DFT results

r2SCAN+rVV10 predicts that RbSmTe2 (space group R-3m) has an electron effective mass of 0.49 m₀.
r2SCAN gives Cu4Au4Al3 (space group I4/mmm) a copper 3d density of states at the Fermi energy per eV per copper atom of 0.080, a gold 5d density of states at the Fermi energy per eV per gold atom of 0.063 and an aluminum 3p density of states at the Fermi energy per eV per aluminum atom of 0.25.
r2SCAN+rVV10 gives Fr2Se3 (space group Cmc21) an energy above the hull (EAH) of 0.0 meV per atom, a density of 5.85 g/cc and an E_form (SOC) of -0.959 eV atom⁻¹.
r2SCAN gives Zr2Mo (space group Cmcm) an imaginary part of the dielectric constant due to interband transitions at 0.5 eV of 102, an imaginary part of the dielectric constant due to interband transitions at 0.75 eV of 62, an imaginary part of the dielectric constant due to interband transitions at 1 eV of 42, an imaginary part of the dielectric constant due to interband transitions at 1.25 eV of 35, an imaginary part of the dielectric constant due to interband transitions at 1.5 eV of 26 and an imaginary part of the dielectric constant due to interband transitions at 2 eV of 20.
r2SCAN predicts that Ag6AuZn2 (space group C2/m) has a G of 24.1 GPa, a modulus of elasticity in tension of 67.3 GPa, a Poisson's coefficient ν of 0.39, a density of 10.8 g/cc, a bulk modulus B of 105 GPa and a universal anisotropic index of 5.2.
r2SCAN+rVV10 gives Cs2PaNpSe6 (space group Fm-3m) a Np 5f orbital occupancy per atom of 4.0, a mean energy of the filled neptunium 5f states measured from the Fermi level of -0.98 eV, a Se 4p orbital occupancy per atom of 4.4 and a mean energy of the filled selenium 4p states measured from the Fermi level of -1.77 eV.
r2SCAN predicts that La2AlSn (space group P21/m) has a ρλ product along the least favorable axis of 82.5 ×10⁻¹⁶ Ω m² and a spin polarisation of the current of 72 %.
r2SCAN gives Na3SnSi3O9F (space group C2/m) an effective mass of holes at 9° to the ab-plane normal of 5.5 m₀, a mh* (∥ b) of 6.1 m₀ and a hole effective mass at 9° from the a axis of 12 m₀.
r2SCAN predicts that SrPd7Bi2P2 (space group C2/m) has an average Bader volume of Sr of 18.9 Å^3, an average Bader volume of Pd of 19.8 Å^3, an average Bader volume of Bi of 23.9 Å^3 and an average Bader volume of P of 15.4 Å^3.
r2SCAN predicts that Cs3LaTe2O9 (space group P63/mmc) has an energy above the hull (EAH) of 0.0 meV per atom, an atomization energy per atom of 4.33 eV atom⁻¹, a density of 5.98 g/cc and an E_form (SOC) of -1.911 eV atom⁻¹.
r2SCAN predicts that CdCN2 (space group R-3m) has an in-plane (ab) electron effective mass of 0.68 m₀ and an electron m* (∥ c) of 0.70 m₀.
r2SCAN+rVV10 predicts that LaRhSb (space group I41md) has an unscreened plasma frequency of 2.72 eV, an RMS Fermi velocity of 3.70 ×10⁵ m/s, a λ × ρ0 of 26.3 ×10⁻¹⁶ Ω m², a minimum plasma frequency of 2.06 eV, a highest plasma frequency ωp in any direction of 3.00 eV and a ρλ product along the best axis of 22.5 ×10⁻¹⁶ Ω m².
r2SCAN predicts that PdAu3Zn (space group P-1) has a volume of 16.2 Å3/atom.
r2SCAN gives BaPtCuGa (space group R3m) a dNN(Pt–Ga) of 2.54 Å, a dNN(Cu–Ga) of 2.57 Å and a dNN(Ba–Cu) of 3.13 Å.
r2SCAN gives Hf4Cr2In5 (space group P2/m) a Fermi-level density of states g(EF) in the presence of SOC of 0.37 per eV per atom.
r2SCAN predicts that La2RuAgGa (space group P21/m) has an imaginary part of the dielectric constant due to interband transitions at 0.5 eV of 80, an imaginary part of the dielectric constant due to interband transitions at 0.75 eV of 52, an imaginary part of the dielectric constant due to interband transitions at 1 eV of 38, an imaginary part of the dielectric constant due to interband transitions at 1.25 eV of 29, an imaginary part of the dielectric constant due to interband transitions at 1.5 eV of 25 and an imaginary part of the dielectric constant due to interband transitions at 2 eV of 21.
r2SCAN gives Rh2CuAl3 (space group Cmmm) a position of the reflectivity dip of 430 nm and a reflectance at the dip minimum of 35 %.
r2SCAN predicts that Mg14CrAl (space group P-6m2) has a density of electronic states at εF of 0.38 per eV per atom.
r2SCAN gives ScTiAs2 (space group R-3m) a saturation magnetization of 0.065 T and a spin polarization at EF of 35 %.
HSE06 gives SrPbHf2O6 (space group Imm2) a theoretical VBM–CBM gap of 4.64 eV.
r2SCAN predicts that Sr3InRhO6 (space group R-3c) has an In 5s orbital occupancy per atom of 0.6, a band center ε_5s − E_VBM of occupied In states of -5.73 eV, an In 5p orbital occupancy per atom of 0.8, a band center ε_5p − E_VBM of occupied In states of -3.88 eV, a Rh 4d orbital occupancy per atom of 7.3 and a band center ε_4d − E_VBM of occupied Rh states of -2.30 eV.
r2SCAN predicts that La2PtAu2 (space group C2/m) has an absorption cross section per particle volume (C_abs/V) for a small sphere immersed in water, 400 to 700 nm of 20 μm²/μm³ and an absorption cross section per particle volume (C_abs/V) for a small sphere immersed in water, 700 to 1350 nm of 7.2 μm²/μm³.
r2SCAN+U predicts that Na2ScMoO4 (space group P2/m) has an energy above the hull (EAH) of 0.0 meV per atom and a density of 4.47 g/cc.
r2SCAN gives CoIrGe4 (space group P4/mmm) a cobalt 3d density of states at the Fermi energy per eV per cobalt atom of 0.67, an iridium 5d density of states at the Fermi energy per eV per iridium atom of 0.31, a germanium 4s density of states at the Fermi energy per eV per germanium atom of 0.058 and a germanium 4p density of states at the Fermi energy per eV per germanium atom of 0.26.